Computed values

formula  case  functional  remark  Mo 3d5/2 core-level binding energy (CLBE, Fermi-level reference, aligned to one measured peak) [eV]  ΔEB(Mo 3d5/2) relative to the substrate line [eV]
Mo(110), with half a layer of O in threefold hollows (2×1)  surface Mo atom (bonded to O and 10 Mo, and to 2 O of the adsorbate; 1.1 Å below the adsorbate-free surface's top heavy atom; Mo-O 2.23 Å, Mo-Mo 2.60 to 3.22 Å, Mo-adsorbate O 2.13 to 2.23 Å) beside reacted hexafluoroacetylacetone (enol) (split into C5HF6O2 (on Mo) and H (on O)), coverage 0.89 per nm²  PBEsol ΔSCF on r2SCAN+rVV10 geometries  its lab check passed, but had no case like this; other products may be lower  228.26  0.37